First-principles data

tetragonal Ti2Ir (I4/mmm), (100) surface, 7.6 Å thick film by mBEEF → work function 3.83 eV
trigonal Mg4Pd2Ag3 (P-3m1), (10-10) surface, 3.9 Å thick film by r2SCAN+D3(BJ)-ATM (remark: doubtful) → work function 3.61 eV
CaCu9Cd2, (100) thin film, with a thickness of about 8 Å by LDA → work function 4.48 eV
YPd5Al2 (I4/mmm), (100) surface, 10.2 Å film by PBEsol → work function 4.37 eV
Sc4TiAs5, (100) thin film, t_film ≈ 8 Å, surface ∥ parent {310}_cubic, outermost Sc → Mg by HSE06 → work function 4.83 eV
tetragonal Fe5Co4 (I4/mmm), (110) surface, 11.9 Å thick film by r2SCAN → work function 4.93 eV
dhcp FeH (P63/mmc), (11-20) surface, 3.9 Å film by r2SCAN → work function 3.56 eV
tetragonal TiTa (P4/mmm), (101) surface, 10.3 Å thick film by PBEsol → work function 3.58 eV
Hf3RhCo2Al3, (10-10) thin film, about 12 Å thick, orientation given in the ordered crystal's axes, with titanium in place of the outermost hafnium by PBEsol → work function 4.02 eV
orthorhombic ScSi (Pnma), (001) surface, 5.3 Å thick film by TASK → work function 3.29 eV
tetragonal PdAu2In (I-4m2), (100) surface, 6.2 Å thick film by r2SCAN → work function 4.62 eV
MnFe3PtPd, (110) thin film, ~8 Å thick, indexed on the ordered crystal's axes by vdW-DF2 (remark: doubtful) → work function 5.23 eV
tetragonal PdNi4Cu4 (I4/mmm), (001) surface, 7.1 Å thick film by r2SCAN → work function 4.66 eV
monoclinic TaNb10 (C2/m), (001) surface, 14.1 Å thick film by HSE06 → work function 3.60 eV
tetragonal Hf5Ru4Ni (P4/mmm), (101) surface, 12.5 Å thick film by r2SCAN → work function 3.71 eV
Zr6GaBi2 (P-62m), (10-10) surface, 6.6 Å film by r2SCAN → work function 3.71 eV
RuPt (R-3m), (10-11) surface, 4.7 Å film by HSE12s → work function 5.39 eV
hexagonal Y2FeCo3 (P63/mmc), (10-10) surface, 4.4 Å thick film by HSE06 (remark: doubtful: the cells may be in different spin or electronic states, so their differences needn't come from the stated change) → work function 2.77 eV
SnAsTe3, Pb substituting for As in a sheet, 1 in 7 by PBEsol (remark: doubtful) → work function 4.89 eV
monoclinic Ti3Pd7 (C2/m), (100) surface, 13.7 Å thick film by HSE06 → work function 3.49 eV
Sc3Rh4Zn (R-3m), (10-10) surface, 6.4 Å film by HISS → work function 3.72 eV
FeNiSe4 (C2/m), sheet, 1 layer by HSE06 → work function 5.09 eV
monoclinic VAu (P21/m), (010) surface, 8.2 Å thick film by PBEsol+D3(BJ)-ATM → work function 4.34 eV
monoclinic Ca3Cu2Al7 (C2/m), (100) surface, 4.5 Å thick film by LDA → work function 3.82 eV